Calculated properties

When the gas-phase oxidative addition Rh(hfac)(CO) + Si2H6 → Rh(SiH3)2(hfac)(CO) (hfac: hexafluoroacetylacetonate) is calculated with PW6B95-D3(BJ)//ωB97X-D3(BJ) (remark: the same calculation in ωB97M-V missed its lab check on transition metals' reaction enthalpies; the bond is only partly broken in the product), the ΔH_rxn at 298 K is -199.3 kJ/mol.
We ran ωB97M-V//ωB97X-D3(BJ) on the reaction of Nb(CH3)3Cl2 with HCOOH to form Nb(HCOO)(CH3)2Cl2 and CH4 in the gas phase (remark: this method missed its lab check on transition metals' reaction enthalpies) and found that its ΔH_rxn at 298 K is -137.5 kJ/mol, its reaction Gibbs energy Δ_rG at 100 °C and 1 bar is -122.8 kJ/mol, its reaction Gibbs energy Δ_rG at 200 °C and 1 bar is -119.6 kJ/mol, its reaction Gibbs energy Δ_rG at 300 °C and 1 bar is -116.6 kJ/mol and its reaction Gibbs energy Δ_rG at 400 °C and 1 bar is -113.6 kJ/mol.
When the gas-phase ligand exchange Ni(acac)2 + HCOOH → Ni(HCOO)(acac) + acacH (Hacac: acetylacetone (enol), acac: acetylacetonate) is calculated with PBE0-D3(BJ)//ωB97X-D3(BJ) (remark: the same calculation in ωB97M-V missed its lab check on transition metals' reaction enthalpies; a ground state's spin is unsure), the ΔH_rxn at 298 K is 30.1 kJ/mol.
When SnCl2 + In(CH3)3 → Sn(CH3)Cl + In(CH3)2Cl (gas-phase ligand exchange) is calculated with PW6B95-D3(BJ)//ωB97X-D3(BJ) (remark: not checked against measurements), the ΔH_rxn at 298 K is -4.3 kJ/mol.
When the gas-phase silylation Pt(CH3)2(cod) + SiHCl3 → Pt(SiCl3)(CH3)(cod) + CH4 (cod: 1,5-cyclooctadiene) is calculated with r2SCAN-D4//ωB97X-D3(BJ) (remark: not checked against measurements), the ΔH_rxn at 298 K is -128.5 kJ/mol.
We ran PW6B95-D3(BJ)//ωB97X-D3(BJ) on the gas-phase protolysis MoO2BrF + HF → MoO2F2 + HBr (remark: the same calculation in ωB97M-V missed its lab check on transition metals' reaction enthalpies) and found that its ΔH_rxn at 298 K is 6.9 kJ/mol.
When the gas-phase addition of SiH2Cl2 to Nb((CH3)3CN)(N(CH3)2)3 giving Nb(SiH2ClNC(CH3)3)(N(CH3)2)3Cl is calculated with r2SCAN-D4//ωB97X-D3(BJ) (remark: not checked against measurements), the ΔH_rxn at 298 K is -86.2 kJ/mol.
We ran PW6B95-D3(BJ)//ωB97X-D3(BJ) on the gas-phase oxidative addition Rh(acac) + HBr → RhH(acac)Br (acac: acetylacetonate) (remark: the same calculation in ωB97M-V missed its lab check on transition metals' reaction enthalpies; a ground state's spin is unsure) and found that its ΔH_rxn at 298 K is -174.9 kJ/mol.